Q: What does r2SCAN meta-GGA give for an extra carbon atom in an interstitial position near the SiO2/SiC(11-20) boundary (4H polytype) (4.7 Å into the amorphous SiO2 from interface 1, bonded to 2 O + 1 Si at charge +2, bonded to 1 O + 2 Si at charge -2) (remark: one site in one model; includes a wider rearrangement of the stack; not converged with the cell's size; the same calculation in HSE06 missed its lab check)?
A: The transition level above valence band of 4H-SiC (+2/0) is 1.02 eV and the transition level above valence band of 4H-SiC (0/-1) is 2.13 eV.